Simulation summary

the (112̄0) Hf₂NiCu₃Ga₂ surface (space group P3m1, no. 156) (6.2 Å thin film) was studied in HSE06 hybrid DFT, where its DOS within ~0.2 eV of E_F equals 0.542 states/eV per atom.

Within N12, the (112̄0) V₄C₃ surface (space group R3̄m, no. 166) (7.2 Å thin film) is found to have a DOS within ~0.2 eV of E_F of 0.747 states/eV per atom.

Within HSE12s, the (101̄0) Y₃NiAl₃Ge₂ surface (space group P6̄2m, no. 189) (11.9 Å thin film) is found to have a DOS within ~0.2 eV of E_F of 0.228 states/eV per atom.

Within HSE06 hybrid DFT, the (110) surface of Y4IrAg3 (space group P4/mmm) (4.9 Å film) is found to have a DOS within ~0.2 eV of E_F of 0.604 states/eV per atom.